bare Al(111) surface, ordered monolayer of the thiol C6HF5S (R-SH → RS* + ½ H2, R = pentafluorophenyl), surface density 3.63 molecules per nm², 2 in each cell by rev-vdW-DF2 (remark: this kind of calculation missed its lab check; such changes were mostly too negative; a thicker slab binds a little more weakly) -> change in work function on coating 0.88 eV
adsorbate-free monoclinic ZrO$_2$($\bar{1}$11) surface, ordered monolayer of C6H6O (R-OH → RO* + H*, R = phenyl, H* on a surface anion), surface density 2.25 molecules per nm², 1 in each cell by optB88-vdW on rev-vdW-DF2 geometries (remark: this kind of calculation missed its lab check; such changes were mostly too negative) -> change in work function on coating (the step in the vacuum level, with no band bending) -0.53 eV
bare GaN(10-10), ordered monolayer of the alcohol C8H18O (R-OH → RO* + H*, R = octyl, H* on a surface anion), 2.43 molecules per nm², 2 per cell by optB88-vdW on rev-vdW-DF2 geometries (remark: this kind of calculation missed its lab check; such changes were mostly too negative) -> change in work function on coating (the step in the vacuum level, with no band bending) -0.28 eV
adsorbate-free rutile-type TiO$_2$(110), ordered monolayer of the carboxylic acid C19H38O2 (R-COOH → RCOO* + H*, R = octadecyl, H* on a surface anion), surface density 5.23 molecules per nm², 2 in each cell by BEEF-vdW on rev-vdW-DF2 geometries (remark: this kind of calculation missed its lab check; sensitive to the slab's thickness; such changes were mostly too negative; not every molecule is bonded to the surface; protons moved, so the layer isn't quite the equation's product) -> change in work function on coating (the step in the vacuum level, with no band bending) -2.01 eV